## gas-phase reaction HfCp(NMe2)3 → Hf(NMe2)3 + Cp
CCSD(T)//PBE0-D3(BJ) results
remark: not checked against measurements
bond dissociation energy at 298 K (as an enthalpy): 426.4 kJ/mol

## TiSi2 (Fddd), S migration by the interstitial mechanism, at rest S takes a site of Si and pushes that atom out, at the highest saddle for diffusion in three dimensions, S next to 4 Si and 5 Ti, host Si displaced off the lattice sites
r2SCAN meta-GGA results
lower vibrational energy ħω of S perpendicular to the migration path (host atoms fixed): 32 meV
higher vibrational energy ħω of S perpendicular to the migration path (host atoms fixed): 36 meV

## hydroxylated MgO(111), with 13.1 bridging OH per nm², band of the Mg-O stretch of OH bonded to three Mg (2 modes per cell) at the reacting site after the step O-H* + MoO2Cl2 → O-MoO2Cl* + HCl, 0.9 nm² cell
r2SCAN+rVV10 results
remark: the product may have lower forms
d_avg of the bonds involved in the stretching mode: 1.996 Å
longitudinal interatomic force constant (Cartesian IFC) of the bond: 5.2 eV/Å²

## the reaction cymene* + O* → cyclo[C(C(CH3)2)CHCHC(CH3)CHCH]* + OH* on Ru(0001), cymene: p-cymene
RPBE//rev-vdW-DF2 results
remark: not checked against measurements
surface reaction energy ΔE, each adsorbate in its own cell: 0.28 eV

## substitutional F at the O site in a-InGaZnO with In:Ga:Zn = 3:2:1, at an O site originally bonded to Ga at 1.86 Å, Ga at 1.95 Å, In at 2.15 Å, Fermi level at the conduction band minimum, against ½F2 and ½O2
r2SCAN meta-GGA results
remark: a learned potential made the glass; not checked against measurements; one site in one model; includes a lasting rearrangement of the glass
ΔE_f (charge +1): -1.10 eV

## low-cristobalite SiO2(101) carrying 4.9 single (Q³) SiOH groups per 100 Å², reaction O-SiHCl2* + NH2 → O-SiCl2* + NH3 (hydrogen abstraction by a radical; following O-H* + SiHCl3 → O-SiHCl2* + HCl; the grafted Si is bonded to one O of the surface), 1.63 nm² cell
transition-state theory on rev-vdW-DF2//r2SCAN+rVV10 results
remark: not checked against measurements; depends by tenths of an eV on whether the radical is hydrogen-bonded; depends on whether the radical takes a hydrogen bond
common logarithm of the reaction rate in s⁻¹ per open site under 1 Torr of reactant gas at 100 °C: 4.6
common logarithm of the reaction rate in s⁻¹ per open site under 1 Torr of reactant gas at 200 °C: 4.5
common logarithm of the reaction rate in s⁻¹ per open site under 1 Torr of reactant gas at 300 °C: 4.4
common logarithm of the reaction rate in s⁻¹ per open site under 1 Torr of reactant gas at 400 °C: 4.4

## amorphous indium gallium zinc oxide with an atomic ratio of In:Ga:Zn = 1:3:6, Zn atom (neighbours O at 1.94, 1.96, 1.99 and 2.03 Å; H at 1.81 Å; nearest metal Zn at 2.84 Å; 1.81 Å from the defect) at interstitial H (charge 0; as H on metal; nearest metals Zn at 1.8 Å, Zn at 2.4 Å, Ga at 2.7 Å, Ga at 2.8 Å and In at 3.3 Å)
LAK on r2SCAN geometries results
remark: a learned potential made the glass; the structure isn't a minimum in HSE06; this form is never the stable one in HSE06
atomic s spin population ρ_s in the PAW sphere: -0.012 electrons
p-projected spin density integrated over the atomic PAW sphere: -0.003 electrons
l = 2 spin population in the atom's PAW augmentation sphere: 0.076 electrons

## isolated system of one neutral copper atom and one neutral zirconium atom, lowest electronic state found, head-on collision, by centre-of-mass energy
scalar-relativistic CCSD(T) results
remark: not checked against measurements
r_min(E = 300 eV): 0.808 Å
r_min(E = 1000 eV): 0.604 Å
r_min(E = 3000 eV): 0.4231 Å

## gaseous V(O)Me, name: methyloxovanadium
ωB97M-V//ωB97X-D3(BJ) results
energy of the relaxed cation relative to the cation at the neutral geometry: -0.38 eV
E(anion, optimized) − E(anion, neutral geometry): -0.09 eV

## gas-phase electron-impact dissociative ionization e + Pt(CO)2(PH3) → Pt(CO)2⁺ + PH3 + 2e
CCSD(T)//ωB97X-D3(BJ) results
remark: not checked against measurements
thermodynamic threshold energy at 0 K: 9.89 eV

## complexation equilibrium [Hf(OH)4(H2O)2] + H⁺ + Br⁻ ⇌ [HfBr(OH)3(H2O)2] + H2O in aqueous medium
r2SCAN-D4/SMD//B3LYP-D4 with 12 explicit outer waters results
remark: not checked against measurements, and ωB97M-V/SMD's mean absolute error on binding constants is 1.8 log units; a species may have a lower form
log K_eq at 25 °C: -1.3

## amorphous indium gallium zinc oxide with an atomic ratio of In:Ga:Zn = 5:1:6, O atom (bonded to 1 In, 1 Ga and 1 Zn; to 1 In, 1 Ga and 2 Zn without the defect; 3.69 Å from the defect) at interstitial H (charge -1; as a hydroxyl; nearest metals Zn at 2.3 Å, Zn at 2.4 Å, In at 2.7 Å, In at 2.7 Å and In at 3.1 Å)
r2SCAN meta-GGA results
remark: not checked against measurements; a learned potential made the glass; metals trap two of the electrons, and in HSE06 such forms are almost never as stable as charge +1; includes a lasting rearrangement of the glass; without the cell's charged background, about 0.2 eV higher per unit of positive charge; with the core hole its sign may differ
initial-state chemical shift of the O 1s binding energy from its mean in the defect-free film: -0.20 eV
initial-state O 1s core-level shift (CLS) from the same atom's binding energy in the pristine structure: -0.56 eV

## bare Co(0001) versus amorphous SiO2 with 4.1 OH per nm², initial uptake of tricarbonyl(trimethylenemethane)ruthenium after the inhibitor 3-hexyne (100 Pa; a full layer wherever it stays), precursor at 10 Pa
transition-state theory on optB88-vdW//r2SCAN+rVV10 (no better than guessing on published processes) results
remark: r2SCAN+rVV10 missed its lab check on sticking probabilities; first steps on ideal surfaces, not a film's selectivity; one patch of a glass that a learned potential made; the reference surface relaxed to a lower form; the slab has a lower form; this approach missed its lab check on selectivity; uptake on Co(0001) is rough
log10 of the Co(0001)/SiO2 uptake rate ratio at 150 °C: -23.3

## gas-phase reaction HfCp2Me2 + H2O → HfCpMe2(OH) + CpH
PBE0-D3(BJ) results
remark: not checked against measurements; the barrier from the reactants' complex may be much higher
H_TS − ΣH(separated reactants) at 298 K, one step: 81.6 kJ/mol
entropic term ΔS‡ of the one-step barrier at 298 K and 1 bar, measured from separated reactants: -142 J/(mol K)

## the reaction NH2N* → NHN* + H* on Rh(111)
r2SCAN+rVV10//rev-vdW-DF2 results
remark: not checked against measurements; the slab's lower magnetic state isn't used
surface reaction energy ΔE, each adsorbate in its own cell: 0.08 eV

## NiTe (R-3m), r2SCAN structure
r2SCAN + SOC + Boltzmann transport with a constant mean free path results
remark: the same calculation in r2SCAN missed its lab check; without dispersion, so weakly bound layers or chains may lie too far apart
low-field ordinary Hall constant at 295 K for a field applied along the a direction (positive if hole-like): 1.63 ×10⁻¹⁰ m³/C
ordinary weak-field Hall coefficient at 295 K with the field along the c axis (negative for electron-like carriers): 2.36 ×10⁻¹⁰ m³/C
directionally averaged low-field Hall coefficient R_0 at T = 295 K: 1.87 ×10⁻¹⁰ m³/C

## Si(100)-2×1 surface saturated with H–Si–Si–NH2 dimers, all oriented the same way within a row, surface N atom (bonded to 2 H and Si, and to Mo of the adsorbate; 0.1 Å below the adsorbate-free surface's top heavy atom; N-Si 1.77 Å, N-adsorbate Mo 2.59 Å) beside intact adsorbed MoO2Cl2, coverage 0.85 per nm²
HSE06 ΔSCF on r2SCAN+rVV10 geometries results
remark: its lab check passed, but had no case like this; at best metastable, as a reacted form is lower
nitrogen 1s ionisation energy referred to the adsorbate-free surface's vacuum level after calibration against a single measured line: 402.59 eV

## θ-Al2O3 (C2/m), N on O's site, charge 0, spin 1/2, on the O site with 3 Al at a mean 1.79 Å, about Cs symmetry, nucleus: O with 4 Al at 1.79 to 2.00 Å, 2.86 Å from the atom with the most spin, mean of 2 alike
HSE06 hybrid DFT results
¹⁷O isotropic hyperfine coupling constant: -0.86 MHz
b(¹⁷O) in A∥ = a + 2b: -1.27 MHz
¹⁷O quadrupolar coupling constant C_Q: -0.93 MHz
electric field gradient asymmetry parameter: 0.37
atomic spin population (Voronoi partitioning): 0.005 electrons
p-projected spin magnetization within the atom's PAW sphere: 0.004 electrons

## a free-standing (110) film of 2 cation layers cut from tetragonal (P42/nmc) ZrO2, indexed on a 3.6 × 3.6 × 5.2 Å cell, with 2 H2O taken up on each face per 26 Å² cell
r2SCAN on r2SCAN+rVV10 geometries results
remark: not checked against measurements
energy measured from the monoclinic (P21/c) bulk and a reservoir of free H2O at 0 K: -121.6 meV per cation
E_rel of the parent crystal (reference: bulk monoclinic P21/c): 79.8 meV per cation

## reaction CHOH* → CH* + OH* on Si-terminated PtSi(011) (axes b < a < c)
optB88-vdW//rev-vdW-DF2 results
remark: not checked against measurements; the surface itself rearranges
surface reaction energy ΔE, each adsorbate in its own cell: -1.04 eV

## SiClF3 on the Co/Si-terminated (100) surface of CoSi
detailed balance with unit sticking on r2SCAN+rVV10//rev-vdW-DF2 results
remark: the same calculation in rev-vdW-DF2 missed its lab check on binding energies; the slab's lower magnetic state isn't used
log10 of the desorption rate constant in s⁻¹ at 200 °C: 10.8
log10 of the desorption rate constant in s⁻¹ at 300 °C: 11.6
log10 of the desorption rate constant in s⁻¹ at 400 °C: 12.1

## Nb_Mo defect in freestanding single-layer 2H-MoS2 at +4% biaxial strain
r2SCAN+rVV10 results
remark: a lower bound, as the guest's own compounds aren't counted; not checked against measurements
defect formation energy in the neutral charge state, Mo-rich limit, bulk bcc Nb as the Nb reservoir: -1.05 eV
defect formation energy in the neutral charge state, S-rich limit, bulk bcc Nb as the Nb reservoir: -3.68 eV

## wurtzite GaN with 4.17% La on the cation sublattice, stress-free, one quasi-random Ga46La2N48 cell
HSE06 hybrid DFT results
remark: not checked against measurements
v_L along c at constant D: 7.79 km/s

## clean Mo(110), C atom (bonded to 3 F and C; C-F 1.34 to 1.36 Å, C-C 1.51 Å) of intact adsorbed hexafluoroacetylacetone (enol), coverage 0.89 per nm²
PBEsol ΔSCF on r2SCAN+rVV10 geometries results
remark: its lab check passed, but had no case like this
binding energy E_b of the carbon 1s level with respect to the Fermi energy after calibration to one experimental line: 291.35 eV